First-principles data

perovskite-phase LaScO3, monodomain (110) epilayer at 0 K, -2% equibiaxial strain, Pnma, pseudocubic a ≤ b, fixed-strain boundary conditions by r2SCAN+rVV10 with PBEsol's Born charges and ε∞ (remark: not checked against measurements) → lowest principal static dielectric constant 25.5, intermediate principal static relative permittivity 27.4, static dielectric constant εs (largest principal component) 28.3